[GGA-PBEsol] I2 Mn1, 2D sheet, in the unit cell of MgI2: ionization energy = 5.42 eV
[GGA-PBEsol] WS2, sheet: ionization energy = 5.74 eV
[HSE] Br3 V1, 2D sheet: ionization energy = 7.20 eV
[DFT-LDA] Cd1 Cl4 Zn1, 2D sheet, under an in-plane biaxial strain of +3%: ionization energy = 8.19 eV
[GGA-PBE] O4 Sn3 Zn1, 2D sheet, under an in-plane biaxial strain of +4.5% (remark: doubtful): ionization energy = 4.82 eV
[HSE06@PBE] Cl2 N1 P1 Sn2, 2D sheet (remark: doubtful): ionization energy = 6.26 eV
[rVV10] Hf1 Se2, 2D sheet: ionization energy = 5.71 eV
[DFT-LDA] Ge1 Sb2 Te4, 2D sheet: ionization energy = 5.11 eV
[GGA-PBEsol] As2S3, sheet, +1% uniaxial strain in its plane, at right angles to a shortest lattice vector: ionization energy = 5.76 eV
[vdW-DF-C09] Ge1 S1, 2D sheet, in the unit cell of GeSe: ionization energy = 5.27 eV
[PW91] Cd1 Se1, 2D sheet: ionization energy = 5.23 eV
[GGA-PBEsol] Bi1 Sb1 Se2 Te1, 2D sheet: ionization energy = 5.58 eV